DFT results

NbTiCN (#160) | GGA-PBEsol | formation energy: -1.23 eV/atom
NiSnCl₆ (#146) | DFT-LDA (remark: doubtful: it includes the strain energy of another functional's geometry) | formation energy: -0.99 eV/atom
WTiS₃Te (#156) | PBE+D3(BJ) | formation energy: -0.81 eV/atom
Sn₃MoS₈ (#187) | r²SCAN+D3(BJ)-ATM+SOC | formation energy: -0.39 eV/atom
AuSbPCl (#156) | PBE+D3(BJ) | formation energy: 0.01 eV/atom
YInN₂ (#166) | rev-vdW-DF2 | formation energy: -0.93 eV/atom
MgAgAs-type LuAuSn | GGA-PBE | formation energy: -0.79 eV/atom
Sr₂SnTiO₆ (#99) | r2SCAN meta-GGA (remark: doubtful: it includes the strain energy of another functional's geometry) | formation energy: -2.99 eV/atom
KCo₂In₉ (#191) | optB88-vdW | formation energy: -0.08 eV/atom
V₂Nb₃Ta₂C₇ (#160) | GGA-PBEsol | formation energy: -0.59 eV/atom
NaMgCoF₆ (#5) | PBE+U | formation energy: -2.94 eV/atom
SnSiGe2 (P3m1), P3m1 order with 33% unlike pairs | rSCAN (remark: doubtful: it includes the strain energy of another functional's geometry) | formation energy: 0.10 eV/atom